* amorphous InGaZnO4 generated with a cooling rate of 270 K/ps, Zn atom (bonded to 4 O at 1.91 to 2.03 Å), sample 2, generated by quenching, no defect introduced: DFT-r2SCAN (remark: such values missed their lab check; a learned potential made the glass) nuclear quadrupole coupling constant C_Q of ⁶⁷Zn 16.5 MHz, quadrupolar asymmetry parameter η_Q 0.86